Computed values

Q: What does PET-MAD-S 1.6+D3(BJ) (machine-learned potential) give for Al₂CS in P3m1?
A: The shear modulus (Hill average) is 66.47 GPa, the Young's modulus (Hill average) is 163.2 GPa, the elastic constant C11 is 229.5 GPa, the elastic constant C12 is 61.25 GPa, the elastic constant C13 is 31.83 GPa and the elastic constant C33 is 195.9 GPa.

Q: What does PET-OMat-S+D3(BJ) (machine-learned potential) give for Y₃Sc₂InN₆ in P3m1?
A: The shear modulus (Hill average) is 113.5 GPa, the Young's modulus (Hill average) is 279.1 GPa, the elastic constant C11 is 334.4 GPa, the elastic constant C12 is 96.93 GPa, the elastic constant C13 is 87.89 GPa and the elastic constant C33 is 332.7 GPa.

Q: What does CHGNet 0.3.0 (machine-learned potential) give for Na2CoSnO4 in C2/m?
A: The shear modulus (Hill average) is 24.36 GPa, the Young's modulus (Hill average) is 65.83 GPa, the Poisson's ratio (Hill average) is 0.351, the longitudinal speed of sound in a polycrystal is 4.591 km/s, the transverse speed of sound in a polycrystal is 2.198 km/s and the elastic Debye temperature is 322.9 K.

Task: estimate the PET-OMAD-S (machine-learned potential) result for HfTa₂C₃ in Immm.
Answer: shear modulus (Hill average) 162.1 GPa, Young's modulus (Hill average) 408.2 GPa, Poisson's ratio (Hill average) 0.259, longitudinal speed of sound in a polycrystal 5.943 km/s, transverse speed of sound in a polycrystal 3.388 km/s and elastic Debye temperature 499.6 K